Calculated properties

S1 Se1 Zn2 (I-42d) | HSE | volume per atom 21.5 Å^3/atom
α-quartz-type beryllium difluoride | HSE | calculated minimum direct band gap 11.05 eV
α-zinc pyrovanadate | r²SCAN | formation energy per atom -2.25 eV/atom
Hf1 O4 V1 (C2/m) | Meep, on r²SCAN+U with the gap of HSE06 | WGP ER (λ = 365 nm) 1.6 dB | transmittance of the wire-grid polariser at a wavelength of 365 nm 92 %
Cd1 Cu2 Ge1 S2 Se2 (C2) | phonons at Γ and the response to a field (r²SCAN) | static dielectric constant ε_s (AMSET input) 12.5 | effective phonon energy for polar optical scattering 25 meV
RaSrCu2O4 (P4/mmm) | r²SCAN+U | maximum local moment m_max 0.52 μB | magnetisation μ_0M 0.00 T | energy advantage of parallel spin alignment over the best alternative arrangement -109 meV per magnetic atom
Al1 Co4 Fe3 (Im-3m) | r²SCAN, Reuss's bound at 300 K | bulk modulus (Reuss bound) at 300 K calculated with r²SCAN 192.8 GPa
Al2 Pd3 (I4/mmm) | r²SCAN | bulk modulus 169 GPa
BaAu2S2 (I41/amd) | PBEsol, with HSE06's band energies | share of electron resistivity from LA and TA phonon scattering (nearest 5%) 0.00 % | τ_m (electrons) 10 fs | best-axis electron mobility from a full-matrix-element calculation 52 cm²/(V s) | absolute value of the Seebeck coefficient S at n = 10¹⁸ cm⁻³ (n-type, same model) 480 μV K⁻¹ | conduction-band density-of-states mass from the HSE06 band structure 0.91 m_e | ab-plane electron mobility μ_e for tetragonal, trigonal or hexagonal symmetry 29 cm²/(V s)
Cu6 Fe2 S12 Si3 Zn1(110) slab (I-4) | r²SCAN | surface energy γ 0.71 J/m²
Cd1 O11 P4 (P-1) | the Bethe-Salpeter equation for an X-ray absorption spectrum (on r²SCAN's bands) (remark: at one of O's 22 sites) | Bethe–Salpeter O 1s photoabsorption cross section at the lowest-energy peak 3.98 Mb
Co2 O8 P2 Sr1 (P-3), gap: own, wavelength: 589, thickness: 500 | r²SCAN+U | calculated absorption onset offset E_onset − E_g 0.08 eV | calculated E_P at the smallest direct gap 0.03 eV | RI at 589 nm 1.68 | birefringence Δn at 589 nm 0.012
Hf7 O16 Zr1 (P1) | r²SCAN | bulk modulus 220 GPa
Tl2MgSnTe4 (I-42m) | strained cells' levels (r²SCAN, without spin-orbit coupling) | hole deformation potential 3.4 eV
thallium purple bronze TlMo6O17(0001) slab | r²SCAN | WF 4.72 eV
NaCaP (P-62m), (20-21) surface | r²SCAN | surface energy γ 0.75 J/m²
Cu2 Ge1 S3 Te1 Zn1 (P1), temperature: 300 | r²SCAN | κ_ph ∥ c (300 K, BTE, r2SCAN) 6.61 W m⁻¹ K⁻¹
Ti2V (I4/mmm) | r²SCAN | bulk modulus 114 GPa
Cd1 Cu2 Se4 Si1 (Pmn2_1) | DD-RSH-CAM with spin-orbit coupling | calculated VBM–CBM gap 2.07 eV
GeSi7 (P-43m) | r²SCAN | r2SCAN electron-phonon coupling constant λ at a doping of 0.1 holes per atom 0.35 | logarithmic average phonon frequency ω_log at 0.1 holes per atom in r2SCAN 29.8 meV | T_c (anisotropic, r2SCAN, 0.1 holes/atom) 0.5 K | SC transition temperature (r2SCAN, hole-doped, 0.1 h⁺/atom) 0.5 K
Al10 Ru2 Th1(010) slab (Cmcm) | r²SCAN | surface energy γ 1.50 J/m²
Ca2 O3 Rh1 (Immm) | r²SCAN (remark: the magnetic order is undecided) | maximum local moment m_max 0.61 μB | magnetisation μ_0M 0.15 T | magnitude of the spin polarisation of the Fermi-level density of states 78 % | energy advantage of parallel spin alignment over the best alternative arrangement -1 meV per magnetic atom
Ca6 S5 Se1 (C2/m) | HSE | calculated VBM–CBM gap 3.31 eV
Cr2 O11 P3 (C2/c) | r²SCAN+U | volume per atom 11.9 Å^3/atom
ZrW4O12 (P21/c) | r²SCAN+rVV10 | bulk modulus 164 GPa
FeB2 (iron diboride) (Pnma) | r²SCAN, from the elastic constants | polycrystalline longitudinal sound velocity 10.50 km s⁻¹ | S-wave velocity V_S of the polycrystalline aggregate 6.49 km s⁻¹ | Debye temperature θ_D calculated from elastic constants 1108 K
As1 In4 Te3 (I4/mmm) | r²SCAN+rVV10 | modulus of elasticity in shear 25 GPa | Young's modulus E 65 GPa
Hf3 O8 Zr1 (I-42m) | HSE | highest zone-centre vibrational wavenumber from HSE06, excluding the LO shift 721 cm⁻¹ | HSE06 I_IR of the most intense line 5747 km/mol per formula unit | volume-normalised total infrared band strength at the HSE06 level 96.51 km/mol per Å³ | fraction of the total IR intensity in the strongest line (HSE06) 45 % | HSE06 frequency of the most intense IR mode 456 cm⁻¹
telluronevskite (Bi3TeSe2), temperature: 300 | Boltzmann equation in r²SCAN+rVV10 (remark: without scattering by electrons; metallic, and in good metals electrons carry most of the heat; the lattice part leaves out scattering by electrons, so may be too high) | BTE-calculated mean phonon thermal conductivity κ_ph at 300 K using the r²SCAN functional 1.24 W m⁻¹ K⁻¹
Al2 C1 S1 (I-42d) | AMSET without the carriers' screening of phonons (r²SCAN's bands fitted to HSE06's, with spin-orbit coupling) | electron mobility at 900 K (AMSET) 37 cm²/(V s) | n-type PF_max at 900 K calculated with AMSET 12.7 μW/(cm K²) | thermoelectric power from AMSET for 10¹⁹ electrons/cm³ at 900 K -307 μV K⁻¹ | peak n-type ZT at 900 K with an assumed lattice thermal conductivity 0.50 | AMSET electron mobility along the second-best axis at 900 K 43 cm²/(V s) | intrinsic electron–polar-phonon scattering rate at 900 K 132.8 per ps
rock-salt ScSb (Fm-3m) | r²SCAN+rVV10 | modulus of elasticity in shear 42 GPa | Young's modulus E 106 GPa
Au1 Sn1 Y2 (Amm2) | GGA-PBEsol | bulk modulus 80 GPa